| Compound | Space group | Functional | Result |
|---|---|---|---|
| Ni<sub>2</sub>MnS<sub>3</sub> | #194 | r²SCAN | density 4.95 g/cm³; ΔE vs. competing phases 28 meV/atom; E<sub>coh</sub> 4.24 eV per atom |
| Mn<sub>2</sub>GeN<sub>3</sub> | #36 | r²SCAN | density 5.33 g/cm³; ΔE vs. competing phases 97 meV/atom; E<sub>coh</sub> 4.49 eV per atom; density of states at the Fermi level 0.08 per eV per atom |
| Cs<sub>2</sub>Te<sub>2</sub>S | #62 | r2SCAN+rVV10 | density 4.70 g/cm³; E<sub>coh</sub> 2.90 eV per atom |
| Ti<sub>4</sub>Ag<sub>9</sub>C<sub>3</sub> | #166 | r²SCAN | density 8.29 g/cm³; E<sub>coh</sub> 4.59 eV per atom; density of states at the Fermi level 0.311 per eV per atom |